First-principles data

When an O atom (bonded to 2 Ga and 1 Zn; 3.34 Å from the defect) at an O vacancy (charge 0; the missing O was bonded to 1 In and 2 Zn; nearest metals In at 1.7 Å, Zn at 1.7 Å, Zn at 2.9 Å, Ga at 3.1 Å and Ga at 3.3 Å) in amorphous InGaZnO4 with a low mass density of 5.24 g cm⁻³ is calculated with HSE06 on r²SCAN geometries (remark: such values missed their lab check; a learned potential made the glass), the quadrupole coupling C_Q of ¹⁷O is -4.27 MHz.